formula; case; method; remark; log10 of the net rate per site in s⁻¹, ignoring competing reactions (150 °C); log10 of the net rate per site in s⁻¹, ignoring competing reactions (250 °C); log10 of the net rate per site in s⁻¹, ignoring competing reactions (350 °C)
amorphous HfO2 with 6.7 OH per 100 Å² of surface; "reaction [C4H9S]* + ZnEt2 → Et* + [C4H9S]ZnEt (ZnEt2 = diethylzinc) at a full inhibitor layer of butanethiol (bound by BuSH + OH* → C4H9S* + H2O; 3.3 per nm²), less one molecule per cell,, at a gas pressure of 10 Pa, in a 1.19 nm² simulation cell"; transition-state theory on optB88-vdW//r2SCAN+rVV10; "not checked against measurements; one patch of a glass that a learned potential made; the product can fall back, so it assumes a further step that takes 1 s; with estimated vibrations"; -15.8; -13.5; -10.6